DFT results

Formula & Case & Theory & Result \\
\hline
gaseous TiCl4(NCMe)⁻ & doublet, in loosely held pieces, anion of: (acetonitrile)tetrachlorotitanium & ωB97X-D3(BJ) & Ti Hirshfeld charge 0.27 e; charge on each chlorine atom by Hirshfeld partitioning -0.29 e; Hirshfeld spin population on the Ti atom 0.89; Hirshfeld spin density on each chlorine atom 0.03 \\
gaseous Ti(NEtMe)⁺ & triplet, rearranged, cation of: (ethylmethylamido)titanium & ωB97X-D3(BJ) & Ti Hirshfeld charge 0.79 e; Hirshfeld spin population on the Ti atom 1.95 \\